{"compound": "CsGeO6I", "space_group": "P312", "method": "AM05", "stiffness matrix element C33 [GPa]": 58.59, "stiffness matrix element C44 [GPa]": 12.87, "Voigt-Reuss-Hill Poisson ratio ν_VRH": 0.297, "polycrystalline longitudinal sound velocity [km/s]": 4.372, "transverse elastic wave velocity in the polycrystal [km/s]": 2.350, "elastic-constant Debye temperature T_D [K]": 301.0}
{"compound": "YbPd2Pt", "space_group": "P4/mmm", "system": "biaxially strained by -0.8% in the (001) plane", "method": "DFT (PBEsol)", "average volume per atom [Å3/atom]": 15.7}
{"compound": "MoAs2", "space_group": "C2/m", "system": "+2% biaxial strain in the (010) plane", "method": "optB88-vdW", "theoretical band gap E_g [eV]": 0.00, "measured": "unstrained MoAs2 (C2/m): band gap 0 eV (a metal, no gap)"}
{"compound": "Co4Ni5In", "space_group": "P4/mmm", "method": "MACE-MPA-0 (machine-learned potential)", "incompressibility [GPa]": 178}